compound	symmetry	system	theory	substitution energy E_sub [eV]
Hf4Zr3Ti intermetallic	Pmn2_1	scandium on the zirconium site (Sc_Zr) (site 1 of 2), 1 in 12	GGA-PBEsol	-0.06